Compound; Symmetry; Case; Method; Remark; Result; observed
rhombohedral Bi2Sb6Sn3; R3m, #160; -; MACE-MPA-0 (machine-learned potential); -; volume 32 Å³ per atom; -
trigonal As2In3P; P-3m1, #164; -; DFT-PBEsol; -; lowest optical phonon at the zone centre (negative if imaginary) 63.61 cm⁻¹; -
Cs2CaMg2Te4; C2/m; -; DFT-PBEsol; -; formation energy -1.2 eV per atom; -
orthorhombic Cd3STe2; Imm2, #44; -3% biaxial strain in the (001) plane; DFT-r2SCAN; -; volume 31 Å³ per atom; -
tetragonal MgSe5Sn4; I4/m, #87; -; DFT-PBEsol; -; volume 25 Å³ per atom; -
trigonal MoS4Te2W2; P3m1, #156; -; r2SCAN+D3(BJ); doubtful: it includes the strain energy of another functional's geometry; formation energy -0.7 eV per atom; -
Zr4AlIn; Pm; -; DFT-HSE06; -; density of states within about 0.4 eV of the Fermi level 0.728 states/eV per atom; -
tetragonal Pt7Ti; I4/mmm, #139; -; EAM (force field); without LO-TO splitting; highest zone-center phonon frequency 240 cm⁻¹; -
monoclinic ordered CrBr3.5Cl0.5; Cm, #8; -; DFT-r2SCAN; -; largest spin moment on one atom 2.829 μB; -
trigonal ordered YAs0.5Sb0.5; P3m1, #156; -; DFT-PBEsol; -; volume 27 Å³ per atom; -
hexagonal CaRh5; P6/mmm, #191; -; BEEF-vdW; -; volume 18 Å³ per atom; -
cubic Cu3Mg; Pm-3m, #221; -; r2SCAN-L; -; formation energy 0.0 eV per atom; -
orthorhombic ordered Ge1.5Si1.5C; Pmm2, #25; -3.6% uniaxial strain along [001], other dimensions held; DFT-HSE06; -; computed smallest direct gap 0.443 eV; -
CsBiTe2; R3m; -; TASK; -; computed smallest direct gap 2.267 eV; -
cubic Co2La; Fd-3m, #227; no spin; DFT (LDA); doubtful: it includes the strain energy of another functional's geometry; energy relative to the ferromagnetic start 0.01 meV per Co atom; -
rhombohedral O6ScY3; R3, #146; -; DFT-r2SCAN; -; computed band gap 5.2 eV; -
trigonal S10Sn4V; P-3m1, #164; on the lattice of VSn4Se10; PBEsol+DMFT; -; "largest lasting moment of a d shell in the paramagnet 1.389 μB; largest instantaneous moment of a d shell 2.084 μB; mass enhancement of the quasiparticles 2.693"; -
cubic Al4Co3Ni; Im-3m, #229; -; DFT-PBEsol; -; net magnetic moment 0.1 μB per atom; -
monoclinic Pd5Pt3W4; C2, #5; -; DFT (LDA); doubtful: it includes the strain energy of another functional's geometry; formation energy -0.2 eV per atom; -
orthorhombic Sc2Se3; Fddd, #70; -2% biaxial strain in the (001) plane; DFT-HSE06; -; computed band gap 1.3 eV; unstrained Sc2Se3 (Fddd): band gap = 2.13 eV
thortveitite-type In2O7Si2; -; +1.6% uniaxial strain along [001], other dimensions held; DFT-r2SCAN; -; mean electron effective mass 0.37 electron masses; -
trigonal CoH6K2Mg; P-3m1, #164; -; MACE-MPA-0 (machine-learned potential); -; "shear modulus (Hill average) 15.30 GPa; Young's modulus (Hill average) 38.81 GPa; elastic constant C11 48.03 GPa; elastic constant C12 18.64 GPa; elastic constant C13 3.29 GPa; elastic constant C33 113.7 GPa"; -
pseudobrookite O5Sc2Ti; -; +0.8% biaxial strain in the (001) plane; DFT-r2SCAN; -; "lattice constant a 3.916 Å; lattice constant b 10.36 Å; lattice constant c 10.03 Å; density 3.554 g/cm³; mean distance to the nearest neighbour 1.985 Å; shortest distance from Sc to its first shell of neighbours 2.056 Å"; -
monoclinic C2H8N2; P2_1/c, #14; at 2 GPa; r2SCAN+D3(BJ); doubtful; hole mass (harmonic mean over directions) 1.089 m_e; -
OsInO4; P21/c; -; vdW-DF-cx; -; net magnetic moment 0.1 μB per atom; -
tetragonal Au2Ta3; I4/mmm, #139; -; SCAN; -; density of states within about 0.2 eV of the Fermi level 0.587 states/eV per atom; -
monoclinic BiNb2S6; C2/m, #12; -1.5% biaxial strain in the (001) plane, other dimensions held; DFT-r2SCAN; -; "mean distance to the nearest neighbour 2.441 Å; shortest distance from Nb to its first shell of neighbours 2.383 Å; longest distance from Nb to its first shell of neighbours 2.528 Å"; -
tetragonal AgCuGeHgTe4; I-4, #82; +1.6% uniaxial strain along [110]; DFT-r2SCAN; -; "energy relative to the unstrained cell 1.064 meV/atom; uniaxial stress, positive in tension 0.739 GPa"; -
orthorhombic perovskite CdO3Ti; Pnma, #62; -; M08-SO; -; "onset of strong absorption (10 per μm) 7.306 eV; reflectance at 589 nm 11.82 %; refractive index at 589 nm 2.048; extinction coefficient at 589 nm 0.000; refractive index at 193 nm 2.521; extinction coefficient at 193 nm 0.000"; -
tetragonal BaBiFSe2; P4/nmm, #129; +1.5% uniaxial strain along [110], other dimensions held; DFT-HSE06; -; "mean distance to the nearest neighbour 2.710 Å; shortest distance from F to its first shell of neighbours 2.654 Å; longest distance from F to its first shell of neighbours 2.654 Å"; -
beta-SnS; Cmcm; -2% biaxial strain in the (010) plane; mBJ; -; mean electron effective mass 0.30 electron masses; unstrained SnS (Pnma): electron mass = 0.45 m_e (density-of-states, approximate)
C18H14O2Se2; P-1; -1.5% biaxial strain in the (001) plane; HSE06+D3; -; volume 11 Å³ per atom; -